the reaction Ti(CH3)2Cp2* → Ti(CH3)2(Cp)* + (Cp)* on Si-terminated C54-TiSi2(111) precovered with 8.8 Si per nm² (1.82 nm² cell) was studied in harmonic transition-state theory on RPBE//rev-vdW-DF2 (remark: a pose with a barely broken bond is lower; an adsorbed state may be short-lived; the search may have missed a lower arrangement of the layer; may be too fast, as any rise to the separated fragments isn't counted; the reactant is unbound in this method, so this means little), where its 200 °C forward rate constant, log10(k/s⁻¹) equals -3.1, its 300 °C forward rate constant, log10(k/s⁻¹) equals -0.4 and its 400 °C forward rate constant, log10(k/s⁻¹) equals 1.5.